Simulation summary

At the r²SCAN+rVV10 level, wurtzite-structure AlN with an overall cation-site B fraction of 16.7% and the dopants placed only in every other basal plane (fully relaxed Al40B8N48 supercell, single-domain) (remark: not checked against measurements) shows a piezoelectric constant e33 of 1.54 C/m², a piezoelectric constant e31 of -0.44 C/m², a piezoelectric constant e15 of -0.20 C/m² and a piezoelectric constant e31,f of a clamped film of -0.87 C/m².
At the DFT (PBEsol) level, calcium-doped wurtzite ZnO (8.33% of cation sites) ((0001) film, ε_xx = ε_yy = 0%, single SQS cell (Zn44Ca4O48), single ferroelectric domain) (remark: not checked against measurements) shows a piezoelectric constant e33 of 1.38 C/m², a piezoelectric constant e31 of -0.63 C/m², a piezoelectric constant e15 of -0.46 C/m² and a piezoelectric constant e31,f of a clamped film of -1.43 C/m².
According to DFT (PBEsol), polar orthorhombic (Pca21) HfO2 with Sc on 6.25% of the cation sites and F on 3.12% of the anion sites (stress-free, one quasi-random Hf30Sc2O62F2 cell, single domain, axis 1 the long one and 3 along the polarization as counted from fluorite) (remark: not checked against measurements) has a piezoelectric constant e33 of -1.25 C/m², a piezoelectric constant e31 of -1.53 C/m², a piezoelectric constant e32 of -1.39 C/m², a piezoelectric constant e15 of -0.25 C/m² and a piezoelectric constant e24 of 0.61 C/m².
According to DFT (PBEsol), Ca/Si co-substituted wurtzite AlN with cation-site fractions of 25% Ca and 25% Si (fully relaxed, single Al24Ca12Si12N48 SQS, single domain) (remark: not checked against measurements; functionals disagree widely) has a piezoelectric constant e33 of 1.34 C/m².
According to r²SCAN+rVV10, wurtzite Al0.67Sc0.33N with B on 16.7% of the cation sites ((0001) film at -3% biaxial strain, one quasi-random Al24Sc16B8N48 cell, single domain) (remark: not checked against measurements) has a piezoelectric constant e33 of 1.37 C/m², a piezoelectric constant e31 of -0.83 C/m², a piezoelectric constant e15 of -0.42 C/m² and a piezoelectric constant e31,f of a clamped film of -1.51 C/m².
At the DFT (PBEsol) level, polar orthorhombic (Pca21) ZrO2 with Te on 6.25% of the cation sites (stress-free, one quasi-random Zr30Te2O64 cell, single domain, axis 1 the long one and 3 along the polarization as counted from fluorite) (remark: not checked against measurements) shows a piezoelectric constant e33 of -1.17 C/m², a piezoelectric constant e31 of -1.56 C/m², a piezoelectric constant e32 of -1.51 C/m², a piezoelectric constant e15 of -0.28 C/m² and a piezoelectric constant e24 of 0.72 C/m².
At the DFT-LDA level, polar Pca2₁ Hf0.5Zr0.5O2 containing Tb on 12.5% of cation sites together with compensating O-site vacancies on 3.12% of O sites (fully relaxed, one Hf14Zr14Tb4O62 special quasirandom structure (SQS), single-domain, x_1 along the long axis and x_3 along P, with P referenced to fluorite) (remark: not checked against measurements; functionals disagree widely) shows a piezoelectric constant e33 of -0.87 C/m².
At the DFT (PBEsol) level, polar Pca2₁ ZrO2 containing Mg on 3.12% of cation sites together with compensating O-site vacancies on 1.56% of O sites (film orientation (001), biaxial strain -2%, alloy model: one Zr31MgO63 SQS, domain state: single, tensor axes: 1 = long axis, 3 = P direction from the fluorite reference) (remark: not checked against measurements; functionals disagree widely) shows a piezoelectric constant e33 of -0.67 C/m².
At the DFT (PBEsol) level, Mg/Ti co-substituted wurtzite AlN with cation-site fractions of 16.7% Mg and 16.7% Ti ((0001) film, ε_xx = ε_yy = -2%, single SQS cell (Al32Mg8Ti8N48), single ferroelectric domain) (remark: not checked against measurements) shows a piezoelectric constant e33 of 1.40 C/m², a piezoelectric constant e31 of -0.71 C/m², a piezoelectric constant e15 of -0.39 C/m² and a piezoelectric constant e31,f of a clamped film of -1.29 C/m².
At the r²SCAN+rVV10 level, polar Pca2₁ ZrO2 containing Al on 6.25% of cation sites together with compensating O-site vacancies on 1.56% of O sites (film orientation (001), biaxial strain +2%, alloy model: one Zr30Al2O63 SQS, domain state: single, tensor axes: 1 = long axis, 3 = P direction from the fluorite reference) (remark: not checked against measurements; the polar phase is strongly distorted) shows a piezoelectric constant e33 of -1.63 C/m², a piezoelectric constant e31 of -1.99 C/m², a piezoelectric constant e32 of -1.74 C/m², a piezoelectric constant e15 of -0.36 C/m² and a piezoelectric constant e24 of 0.92 C/m².
According to HSE06 hybrid DFT, wurtzite-structure AlN with an overall cation-site Sc fraction of 41.7% and the dopants placed only in every other basal plane (fully relaxed Al28Sc20N48 supercell, single-domain) has a piezoelectric constant e33 of 1.99 C/m², a piezoelectric constant e31 of -0.59 C/m², a piezoelectric constant e15 of -0.29 C/m² and a piezoelectric constant e31,f of a clamped film of -1.81 C/m².
At the DFT-LDA level, polar orthorhombic (Pca21) HfO2 with Al on 6.25% of the cation sites and Ta on 6.25% of the cation sites (stress-free, one quasi-random Hf28Al2Ta2O64 cell, single domain, axis 1 the long one and 3 along the polarization as counted from fluorite) (remark: not checked against measurements) shows a piezoelectric constant e33 of -1.58 C/m², a piezoelectric constant e31 of -1.84 C/m², a piezoelectric constant e32 of -1.53 C/m², a piezoelectric constant e15 of -0.29 C/m² and a piezoelectric constant e24 of 0.74 C/m².